First-principles data

Q: What does DFT (PBEsol) give for cubic HfZr3O in Pm-3m?
A: The bulk modulus B is 140 GPa.

Task: estimate the DFT (PBEsol) result for BaRhGeSi2 in I4mm.
Answer: bulk modulus B 96 GPa

Task: estimate the PET-OMat-S (machine-learned potential) result for WRuCoPt in Pmmm.
Answer: bulk modulus B 263 GPa

Q: What does MACE-MPA-0 (machine-learned potential) give for orthorhombic Cs4CuAu2Ag in Pmm2?
A: The bulk modulus B is 12 GPa.

Task: estimate the PET-OMAD-S (machine-learned potential) result for triclinic Mg2ScWS5O in P1.
Answer: bulk modulus B 86 GPa

Task: estimate the DFT (PBEsol) result for orthorhombic Sr2NiAu3Zn4 in Amm2.
Answer: bulk modulus B 77 GPa

Q: What does SevenNet-l3i5+D3(BJ) (machine-learned potential) give for cubic calcium indate in Fd-3m?
A: The bulk modulus B is 121 GPa.

Q: What does DFT (PBEsol) give for LiBaInSb2 in I-4m2?
A: The bulk modulus B is 38 GPa.